Calculations on AlK<sub>5</sub>O<sub>4</sub> in I222 with r2SCAN yield a net magnetic moment μ of 0.00 Bohr magnetons per atom. With r2SCAN, we obtain for Hg<sub>2</sub>CuTi in I-4m2 a net magnetic moment μ of 0.00 Bohr magnetons per atom. With r2SCAN, we obtain for Cu<sub>3</sub>Lu<sub>2</sub>K<sub>3</sub>S<sub>6</sub> in C2/m a net magnetic moment μ of 0.00 Bohr magnetons per atom. With r2SCAN, we obtain for Pd<sub>6</sub>As<sub>2</sub>P in I4/mmm a net magnetic moment μ of 0.00 Bohr magnetons per atom. Calculations on Gd3O4Cl in R-3m with r2SCAN (remark: the magnetic order is undecided) yield a net magnetic moment μ of 0.88 Bohr magnetons per atom. With r2SCAN, we obtain for CdSO4 in I-42m, tetragonal a net magnetic moment μ of 0.00 Bohr magnetons per atom. Calculations on CuBa<sub>2</sub>O<sub>2</sub>Cl in R-3m with r2SCAN+rVV10 yield a net magnetic moment μ of 0.00 Bohr magnetons per atom. Calculations on Pt<sub>2</sub>Gd<sub>5</sub>Sb in I4/mcm with r2SCAN yield a net magnetic moment μ of 4.84 Bohr magnetons per atom. With r2SCAN, we obtain for hexagonal Ni<sub>3</sub>N a net magnetic moment μ of 0.00 Bohr magnetons per atom. Calculations on BaRh4Ge3 in P4/mmm with r2SCAN yield a net magnetic moment μ of 0.00 Bohr magnetons per atom. With r2SCAN, we obtain for PtNiY<sub>2</sub> in Fm-3m a net magnetic moment μ of 0.00 Bohr magnetons per atom. Calculations on Tm2Ni4ZnIn in Pmm2 with PBEsol (remark: 4f moments left out) yield a net magnetic moment μ of 0.00 Bohr magnetons per atom.